DFT results

Ba2CaAu (P4mm), La substituting for Ba (9-fold site), 1 in 16 by WC => DOS within ~0.4 eV of E_F 0.947 states/eV per atom
Sn5Ge2Si9 (P1), neutral Si vacancy (site 6 of 9), 32-atom cell, from the pure elements by PET-OMAD-S (machine-learned potential) => formation energy 1.7 eV